Simulation summary

[GAM] Sr2GeO4 (space group P21/c) (remark: doubtful: it includes the strain energy of another functional's geometry): energy of formation = -2.27 eV per atom
[r²SCAN] Ge₃Si₅ (space group P4̄m2), neutral Vac_Si (next to 4 Si), 32-atom supercell: mean outward shift of the defect site's first shell of neighbours = -0.118 Å, largest shift of a host atom = 0.147 Å
[vdW-DF-cx] MgZr3N (space group Cmcm), neutral N interstitial, 30-atom cell: density of states within about 0.4 eV of the Fermi level = 0.631 states/eV per atom
[SevenNet-l3i5 (machine-learned potential)] AlNiCa (space group Pbcm), (0 1 0) slab, 7.5 Å thick film: surface energy = 1.18 J/m²
[SevenNet-0 (machine-learned potential)] AgGdMg (space group P6̄2m) (remark: not the ground state): elastic constant C44 = 19.59 GPa, Poisson's ratio (Hill average) = 0.397, longitudinal speed of sound in a polycrystal = 3.229 km/s, transverse speed of sound in a polycrystal = 1.337 km/s, elastic Debye temperature = 155.4 K
[r²SCAN] Y3TaPt12 (space group P4/mmm): lattice constant a = 4.058 Å, lattice constant c = 16.30 Å
[r2SCAN+rVV10] AgPt₄ (space group I4/m), (1 0 1) slab, 9.9 Å thick film: work function = 5.20 eV
[HSE06] Ni5Cu (space group P-6m2), (11-20) surface, 4.9 Å film: computed band gap = 0.00 eV
[HSE06] SrSiO3 (space group P-1), Lu substituting for Sr (site 3 of 3), 1 in 6: computed widest gap near the Fermi level = 4.843 eV, computed gap between filled and empty levels = 0.319 eV, net spin moment of the cell = 1 μB, largest spin moment on one atom = 0.113 μB
[r²SCAN] Al₉Co₂Sr (space group P6/mmm), Pt_Co, 1/4 substitution: lattice constant a = 7.907 Å, lattice constant c = 3.948 Å, mean distance from the doped site to its 9 nearest neighbours = 2.550 Å, change in volume per atom = 2.735 %
[PBEsol+SOC] CuPd₃ (space group P6₃/mmc): computed band gap = 0.00 eV
[HSE06] AlGa₇N₆P₂ (space group Pm), neutral Vac_P (next to 4 Ga), vs. pure elements, 32 atoms/cell (remark: doubtful: it includes the strain energy of another functional's geometry): defect formation energy = 1.57 eV